With r2SCAN+rVV10, we obtain for Ba5Sb2O2 [No. 123] (300 K) a lattice thermal conductivity κ_L in the a direction of 1.1 W/mK, a LTC along the b-axis of 1.1 W/mK and a κ_L,c of 0.91 W/mK.
With DFT (r2SCAN), we obtain for LiTaO2 [No. 194] (600 K) a lattice thermal conductivity of 11 W/mK, a phonon thermal conductivity of the isotopically pure crystal of 11 W/mK, a κ_ph with boundary scattering for 100 nm grains of 9.0 W/mK, a phonon thermal diffusivity D_ph of 2.7 mm²/s, an isochoric heat capacity per unit volume of 4.05 MJ/(m³ K) and a heat-capacity-weighted relative anharmonic linewidth (% of phonon frequency) of 4.7.
Calculations on MnIn2O4 [No. 227] (600 K) with r2SCAN+U yield a lattice thermal conductivity of 8.8 W/mK, a phonon thermal conductivity of the isotopically pure crystal of 8.8 W/mK, a κ_ph with boundary scattering for 100 nm grains of 4.8 W/mK, a phonon thermal diffusivity D_ph of 3.0 mm²/s, an isochoric heat capacity per unit volume of 2.95 MJ/(m³ K) and a heat-capacity-weighted relative anharmonic linewidth (% of phonon frequency) of 3.2.
With r2SCAN+U, we obtain for CoSb2O4 [No. 84] (600 K) a lattice thermal conductivity κ_L in the a direction of 1.3 W/mK, a LTC along the b-axis of 1.3 W/mK and a κ_L,c of 1.6 W/mK.
Calculations on MgCoF4 [I41md] (at 300 K) with r2SCAN+U yield a lattice thermal conductivity of 10 W/mK, a phonon thermal conductivity of the isotopically pure crystal of 10 W/mK, a κ_ph with boundary scattering for 100 nm grains of 7.8 W/mK, a phonon thermal diffusivity D_ph of 3.4 mm²/s, an isochoric heat capacity per unit volume of 3.05 MJ/(m³ K) and a heat-capacity-weighted relative anharmonic linewidth (% of phonon frequency) of 1.7.
Calculations on half-Heusler HfRhSb [F-43m] (at 300 K) with DFT (r2SCAN) yield a lattice thermal conductivity of 19 W/mK, a phonon thermal conductivity of the isotopically pure crystal of 19 W/mK, a κ_ph with boundary scattering for 100 nm grains of 11 W/mK, a phonon thermal diffusivity D_ph of 9.7 mm²/s, an isochoric heat capacity per unit volume of 1.93 MJ/(m³ K) and a heat-capacity-weighted relative anharmonic linewidth (% of phonon frequency) of 0.45.
Calculations on BaGa2O4 [No. 173] (300 K) with DFT (r2SCAN) yield a lattice thermal conductivity κ_L in the a direction of 1.0 W/mK, a LTC along the b-axis of 1.0 W/mK and a κ_L,c of 1.5 W/mK.
With r2SCAN+U, we obtain for BiNi2ScO6 [No. 146] (300 K) a lattice thermal conductivity of 11 W/mK, a phonon thermal conductivity of the isotopically pure crystal of 11 W/mK, a κ_ph with boundary scattering for 100 nm grains of 5.1 W/mK, a phonon thermal diffusivity D_ph of 3.8 mm²/s, an isochoric heat capacity per unit volume of 2.87 MJ/(m³ K) and a heat-capacity-weighted relative anharmonic linewidth (% of phonon frequency) of 1.4.